First-principles data

When the reaction CH3O3S* + H2 → MeSO3H + H* at a full inhibitor layer of methanesulfonic acid (bound by MeSO3H + OH* → CH3SO3* + H2O; 0.7 per nm²) on methylated amorphous SiO2 (a model of SiOCH), with 2.8 Si-CH3 and 1.4 OH per nm² (1.45 nm² cell) is calculated with ωB97M-V//r2SCAN+rVV10 (remark: r2SCAN+rVV10 missed its lab check on layers' densities and losses; one patch of a glass that a learned potential made; the slab may have a lower form), the activation energy Ea referenced to the adsorbed state is 1.85 eV, the transition-state energy relative to the separated reactants is 1.75 eV, the adsorbed-product state energy with respect to the isolated reactants is 0.78 eV, the ΔE_rxn (separated reactants → separated products) is 1.33 eV and the energy required to desorb the gaseous product is 0.55 eV.

When the reaction BuCCH → C6H9* + H* (by C-H scission, opening one of the surface's Si-N bonds; BuCCH = 1-hexyne) on amorphous Si3N4, surface groups: 4.3 NH2/nm² + 4.3 NH/nm² (slab cell with a surface area of 1.16 nm²) is calculated with HSE06-D3(BJ)//r2SCAN+rVV10 (remark: r2SCAN+rVV10 missed its lab check on barriers; its edge-sharing tetrahedra may be unusually reactive; one patch of a glass that a learned potential made; the slab has a lower form), the activation energy Ea referenced to the adsorbed state is 1.54 eV and the transition-state energy relative to the separated reactants is 0.67 eV.

We ran RPBE//r2SCAN+rVV10 on the reaction AlCl3(g) → AlCl2* + Cl* (dissociative adsorption) at the two atoms of one dimer (bare Si and bare Si) on otherwise H-terminated Si(001)-(2×1) (lateral cell size 2.36 nm²) (remark: r2SCAN+rVV10 missed its lab check on barriers; the saddle may be that of another motion) and found that its forward barrier from the adsorbed state is 0.07 eV, its transition-state energy relative to the separated reactants is -1.39 eV and its reverse barrier height is -0.01 eV.

We ran rev-vdW-DF2//r2SCAN+rVV10 on the reaction C2H2(g) → C2H2* (addition to dangling bonds; one C atom bonds to each site) at two top atoms that surface each other across a trough (bare Ge and bare Ge) on Si(110) surface with its remaining dangling bonds terminated by H (lateral cell area of 1.25 nm²) (remark: r2SCAN+rVV10 missed its lab check on barriers; a lower path may exist) and found that its Ea (relative to the adsorbed state) is 0.07 eV, its transition-state energy relative to the separated reactants is -0.07 eV, its reverse reaction barrier is 2.06 eV and its effective energy barrier (largest climb from any state to any later state on the path) is 0.07 eV.